DFT results

r2SCAN, with independent particles predicts that Hf3Ge (space group P42/n) (gap: HSE06) has a thickness for an optical density of 3 at 193 nm of 51 nm, a film's refractive index n at 193 nm of 2.12 and a film's extinction coefficient k at 193 nm of 2.05.